crystal	space group	theory	result
tellurium trioxide (TeO3)	Pnna	GGA-PBEsol	energy relative to the R-3c phase 20.30 meV atom⁻¹
Sc3Al3P2O6	C2/m	r²SCAN+D3(BJ)-ATM	ΔH_f -2.58 eV atom⁻¹